Within r2SCAN+rVV10, Sr-substituted polar orthorhombic Hf0.5Zr0.5O2 with Sr on 3.12% of cation sites and 1.56% of the O sites vacant to compensate it ((111) film at -2% biaxial strain, one quasi-random Zr16Hf15SrO63 cell, uniform polarization reversal with oxygen crossing the cation planes, through Pbcm) is found to have an average anion displacement during polarization switching, measured against the cations of 0.653 angstrom and an anion effective charge Z_eff averaged over its displacement of -2.02 e.
Within r2SCAN+rVV10, Er-substituted polar orthorhombic ZrO2 with Er on 6.25% of cation sites and 1.56% of the O sites vacant to compensate it ((001) film at -2% biaxial strain, one quasi-random Zr30Er2O63 cell, uniform polarization reversal through the tetragonal structure) is found to have an average anion displacement during polarization switching, measured against the cations of 0.558 angstrom and an anion effective charge Z_eff averaged over its displacement of -2.05 e.
Within r2SCAN+rVV10, La/W co-substituted Pca2₁ Hf0.5Zr0.5O2 (La on 12.5% of cation sites, W on 6.25% of cation sites) (stress-free, one quasi-random Hf13Zr13La4W2O64 cell, uniform polarization reversal through the tetragonal structure) is found to have an average anion displacement during polarization switching, measured against the cations of 0.453 angstrom and an anion effective charge Z_eff averaged over its displacement of -1.94 e.
Within r2SCAN+rVV10, ZrO2:Ce (Pca2₁, Ce on 12.5% of cation sites) ((001) film at +2% biaxial strain, one quasi-random Zr28Ce4O64 cell, uniform polarization reversal with oxygen crossing the cation planes, through Pbcm) is found to have an average anion displacement during polarization switching, measured against the cations of 0.788 angstrom and an anion effective charge Z_eff averaged over its displacement of -2.09 e.
Within r2SCAN+rVV10, cation-deficient wurtzite ZnO with 4.17% of cation sites vacant to compensate Ge on 4.17% of cation sites (stress-free, one quasi-random Zn44Ge2O48 cell, uniform polarization reversal through the layered hexagonal structure) is found to have an average anion displacement during polarization switching, measured against the cations of 1.240 angstrom and an anion effective charge Z_eff averaged over its displacement of -1.99 e.
Within r2SCAN+rVV10, Ba/W co-substituted Pca2₁ HfO2 (Ba on 3.12% of cation sites, W on 3.12% of cation sites) (stress-free, one quasi-random Hf30BaWO64 cell, uniform polarization reversal with the polar and spacer layers swapping roles) is found to have an average anion displacement during polarization switching, measured against the cations of 0.572 angstrom and an anion effective charge Z_eff averaged over its displacement of -1.94 e.
wurtzite AlN with B on 12.5% of the cation sites and La on 12.5% of the cation sites (stress-free, one quasi-random Al36B6La6N48 cell, uniform polarization reversal through the layered hexagonal structure) was studied in r2SCAN+rVV10, where its average anion displacement during polarization switching, measured against the cations equals 1.211 angstrom and its anion effective charge Z_eff averaged over its displacement equals -2.97 e.
Within r2SCAN+rVV10, Hf0.5Zr0.5O2:Sn (Pca2₁, Sn on 6.25% of cation sites) ((111) film at 0% biaxial strain, one quasi-random Hf15Zr15Sn2O64 cell, uniform polarization reversal with oxygen crossing the cation planes, through Pbcm) is found to have an average anion displacement during polarization switching, measured against the cations of 0.706 angstrom and an anion effective charge Z_eff averaged over its displacement of -2.04 e.
Pca2₁ Hf0.5Zr0.5O2 with 6.25% Al on cation sites and 3.12% Cl on anion sites (stress-free, one quasi-random Hf15Zr15Al2O62Cl2 cell, uniform polarization reversal with oxygen crossing the cation planes, through Pbcm) was studied in r2SCAN+rVV10, where its average anion displacement during polarization switching, measured against the cations equals 0.797 angstrom and its anion effective charge Z_eff averaged over its displacement equals -1.96 e.
Within r2SCAN+rVV10, wurtzite-structure AlN containing 16.7 at.% zinc and 16.7 at.% silicon relative to total cations ((0001) film at 0% biaxial strain, one quasi-random Al32Zn8Si8N48 cell, uniform polarization reversal through the layered hexagonal structure) is found to have an average anion displacement during polarization switching, measured against the cations of 1.207 angstrom and an anion effective charge Z_eff averaged over its displacement of -2.97 e.
Within r2SCAN+rVV10, ZrO2:Sn (Pca2₁, Sn on 6.25% of cation sites) ((001) film at 0% biaxial strain, one quasi-random Zr30Sn2O64 cell, uniform polarization reversal with oxygen crossing the cation planes, through Pbcm) is found to have an average anion displacement during polarization switching, measured against the cations of 0.714 angstrom and an anion effective charge Z_eff averaged over its displacement of -2.03 e.
Gd-substituted polar orthorhombic Hf0.75Zr0.25O2 with Gd on 6.25% of cation sites and 1.56% of the O sites vacant to compensate it (stress-free, one quasi-random Hf23Zr7Gd2O63 cell, uniform polarization reversal with oxygen crossing the cation planes, through Pbcm) was studied in r2SCAN+rVV10, where its average anion displacement during polarization switching, measured against the cations equals 0.700 angstrom and its anion effective charge Z_eff averaged over its displacement equals -2.03 e.
Within r2SCAN+rVV10, polar orthorhombic (Pca21) HfO2 with Gd on 6.25% of the cation sites and compensating vacancies on 1.56% of the O sites ((111) film at -2% biaxial strain, one quasi-random Hf30Gd2O63 cell, uniform polarization reversal with the polar and spacer layers swapping roles) is found to have an average anion displacement during polarization switching, measured against the cations of 0.568 angstrom and an anion effective charge Z_eff averaged over its displacement of -1.95 e.
wurtzite-structure AlN containing 16.7 at.% zinc and 16.7 at.% zirconium relative to total cations ((0001) film at +3% biaxial strain, one quasi-random Al32Zn8Zr8N48 cell, uniform polarization reversal through the layered hexagonal structure) was studied in r2SCAN+rVV10, where its average anion displacement during polarization switching, measured against the cations equals 0.971 angstrom and its anion effective charge Z_eff averaged over its displacement equals -3.06 e.
Within r2SCAN+rVV10, Pr-substituted polar orthorhombic Hf0.5Zr0.5O2 with Pr on 6.25% of cation sites and 1.56% of the O sites vacant to compensate it (stress-free, one quasi-random Hf15Zr15Pr2O63 cell, uniform polarization reversal with oxygen crossing the cation planes, through Pbcm) is found to have an average anion displacement during polarization switching, measured against the cations of 0.695 angstrom and an anion effective charge Z_eff averaged over its displacement of -2.03 e.
Within r2SCAN+rVV10, Nd-substituted polar orthorhombic ZrO2 with Nd on 6.25% of cation sites and 1.56% of the O sites vacant to compensate it ((111) film at -2% biaxial strain, one quasi-random Zr30Nd2O63 cell, uniform polarization reversal with the polar and spacer layers swapping roles) is found to have an average anion displacement during polarization switching, measured against the cations of 0.547 angstrom and an anion effective charge Z_eff averaged over its displacement of -1.98 e.
Hf0.5Zr0.5O2:Ce (Pca2₁, Ce on 12.5% of cation sites) ((001) film at +2% biaxial strain, one quasi-random Hf14Zr14Ce4O64 cell, uniform polarization reversal with oxygen crossing the cation planes, through Pbcm) was studied in r2SCAN+rVV10, where its average anion displacement during polarization switching, measured against the cations equals 0.776 angstrom and its anion effective charge Z_eff averaged over its displacement equals -2.10 e.
Within r2SCAN+rVV10, Pca2₁ ZrO2 with 6.25% Sc on cation sites and 3.12% Cl on anion sites (stress-free, one quasi-random Zr30Sc2O62Cl2 cell, uniform polarization reversal through the tetragonal structure) is found to have an average anion displacement during polarization switching, measured against the cations of 0.588 angstrom and an anion effective charge Z_eff averaged over its displacement of -1.87 e.
wurtzite-structure AlN containing 8.33 at.% zinc and 8.33 at.% zirconium relative to total cations ((0001) film at -2% biaxial strain, one quasi-random Al40Zn4Zr4N48 cell, uniform polarization reversal through the layered hexagonal structure) was studied in r2SCAN+rVV10, where its average anion displacement during polarization switching, measured against the cations equals 1.230 angstrom and its anion effective charge Z_eff averaged over its displacement equals -2.92 e.
Within r2SCAN+rVV10, wurtzite-structure AlN containing 8.33 at.% calcium and 8.33 at.% hafnium relative to total cations ((0001) film at 0% biaxial strain, one quasi-random Al40Ca4Hf4N48 cell, uniform polarization reversal through the layered hexagonal structure) is found to have an average anion displacement during polarization switching, measured against the cations of 1.144 angstrom and an anion effective charge Z_eff averaged over its displacement of -3.00 e.
Within r2SCAN+rVV10, wurtzite-structure GaN containing 12.5 at.% magnesium and 12.5 at.% germanium relative to total cations (stress-free, one quasi-random Ga36Mg6Ge6N48 cell, uniform polarization reversal through the layered hexagonal structure) is found to have an average anion displacement during polarization switching, measured against the cations of 1.268 angstrom and an anion effective charge Z_eff averaged over its displacement of -2.99 e.
Within r2SCAN+rVV10, the polar Pca2₁ phase of HfO2 doped with C on 1.56% of anion sites and compensated by vacancies on 1.56% of O sites (stress-free, Hf32CO62 cell, uniform polarization reversal with the polar and spacer layers swapping roles) is found to have an average anion displacement during polarization switching, measured against the cations of 0.527 angstrom and an anion effective charge Z_eff averaged over its displacement of -1.98 e.
Within r2SCAN+rVV10, cation-deficient wurtzite ZnO with 4.17% of cation sites vacant to compensate La on 8.33% of cation sites (stress-free, one quasi-random Zn42La4O48 cell, uniform polarization reversal through the layered hexagonal structure) is found to have an average anion displacement during polarization switching, measured against the cations of 1.318 angstrom and an anion effective charge Z_eff averaged over its displacement of -2.00 e.